Computed values

Calculations on the CoAl (100)/MgO (100) interface with r²SCAN+rVV10 with HSE06 band edges (remark: this method failed a lab check: a barrier's change between two metals on one substrate) yield a Φ<sub>Bn</sub> of 2.29 eV and a Φ<sub>Bp</sub> of 4.40 eV.
With r²SCAN with HSE06 band edges, we obtain for the InP (100)–VNi<sub>2</sub> interface (remark: this method failed its lab check) a Φ<sub>Bn</sub> of 0.42 eV and a Φ<sub>Bp</sub> of 0.91 eV.
Calculations on the Ga (001)/Sr<sub>3</sub>GaN<sub>3</sub> (0001) interface with r²SCAN+rVV10 with HSE06 band edges (remark: this method failed a lab check: a barrier's change between two metals on one substrate) yield a Φ<sub>Bn</sub> of -0.48 eV and a Φ<sub>Bp</sub> of 1.90 eV.
Calculations on Fddd TiGe2(111) on P-4m2 HgCdTe2(100) [zincblende (110)] with r²SCAN+rVV10 with HSE06 band edges (remark: this method failed a lab check: a barrier's change between two metals on one substrate) yield a Φ<sub>Bn</sub> of -0.11 eV and a Φ<sub>Bp</sub> of 0.54 eV.
Calculations on the ZnO (0001)–TaRu interface with r²SCAN with HSE06 band edges (remark: this method failed its lab check) yield a Φ<sub>Bn</sub> of -0.60 eV and a Φ<sub>Bp</sub> of 3.10 eV.
With r²SCAN+rVV10 with HSE06 band edges, we obtain for In(101) on Mg-ended KMgF3(001) (cubic perovskite structure) a Φ<sub>Bn</sub> of 4.26 eV.
With r²SCAN with HSE06 band edges, we obtain for the 6H-SiC (000-1)–ZrAg interface (remark: this method failed its lab check) a Φ<sub>Bn</sub> of 1.66 eV and a Φ<sub>Bp</sub> of 1.24 eV.
Calculations on TiS on ZnO(10-10) with r²SCAN with HSE06 band edges (remark: this method failed its lab check) yield a Φ<sub>Bn</sub> of -0.22 eV and a Φ<sub>Bp</sub> of 2.72 eV.